Simulation summary

Task: estimate the LDA result for the scandium indium lead iodide ScInPbI6 (P312).
Answer: orientationally averaged effective hole mass (harmonic average) 1.303 m₀, G_Hill 5.53 GPa, E_VRH 15.21 GPa, C11 31.54 GPa and C12 21.89 GPa

Q: What does r2SCAN-L give for In2SbGaAlAs5 (Cm)?
A: The orientationally averaged effective hole mass (harmonic average) is 0.532 m₀.

Q: What does r2SCAN+D3(BJ) give for NaBO2 (C2/c) (remark: doubtful)?
A: The orientationally averaged effective hole mass (harmonic average) is 3.964 m₀.

Task: estimate the LDA result for the cadmium zinc selenide Cd4ZnSe5 (I-4m2).
Answer: orientationally averaged effective hole mass (harmonic average) 0.135 m₀

Task: estimate the TASK result for Ga2Al2BP5 (R3m).
Answer: orientationally averaged effective hole mass (harmonic average) 0.294 m₀

Q: What does r2SCAN give for K2HfF4Cl2 (C2/m) (remark: doubtful)?
A: The orientationally averaged effective hole mass (harmonic average) is 7.402 m₀.

Q: What does r2SCAN give for Li2SrSiS4 (I-42m)?
A: The orientationally averaged effective hole mass (harmonic average) is 0.810 m₀.

Q: What does PBEsol give for the gold tantalum selenide Au3TaSe4 (P-43m)?
A: The orientationally averaged effective hole mass (harmonic average) is 0.402 m₀, the G_Hill is 17.76 GPa, the E_VRH is 45.59 GPa, the C11 is 68.27 GPa and the C12 is 18.56 GPa.

Q: What does MS1 give for the silver gold selenide Ag3AuSe2 (R-3m)?
A: The orientationally averaged effective hole mass (harmonic average) is 0.627 m₀.

Q: What does r2SCAN give for the sodium mercury gallium telluride NaHg2GaTe4 (I-42m)?
A: The orientationally averaged effective hole mass (harmonic average) is 0.167 m₀.

Q: What does r2SCAN give for Ra2SeF2 (I4/mmm) (remark: doubtful)?
A: The orientationally averaged effective hole mass (harmonic average) is 0.932 m₀.

Q: What does rVV10 give for CaBiSbF8 (Cm)?
A: The orientationally averaged effective hole mass (harmonic average) is 1.805 m₀, the G_Hill is 17.29 GPa, the E_VRH is 46.13 GPa, the Poisson's ratio νH in the Hill approximation is 0.334 and the longitudinal sound velocity vl (polycrystalline) is 3.699 km/s.

Q: What does PBEsol give for Sr6SSe3Te2 (C2/m)?
A: The orientationally averaged effective hole mass (harmonic average) is 0.394 m₀, the G_Hill is 26.78 GPa, the E_VRH is 66.32 GPa, the Poisson's ratio νH in the Hill approximation is 0.238 and the longitudinal sound velocity vl (polycrystalline) is 4.097 km/s.

Q: What does r2SCAN give for CsPSSe2 (Immm)?
A: The orientationally averaged effective hole mass (harmonic average) is 1.004 m₀.

Task: estimate the r2SCAN+D3(BJ) result for Cs2HfCl2I4 (C2/m).
Answer: orientationally averaged effective hole mass (harmonic average) 1.402 m₀ and max. Γ phonon freq. (computed cell) 294.4 cm-1

Task: estimate the vdW-DF-cx result for Cs3RbAu2Bi2 (Pm).
Answer: orientationally averaged effective hole mass (harmonic average) 1.190 m₀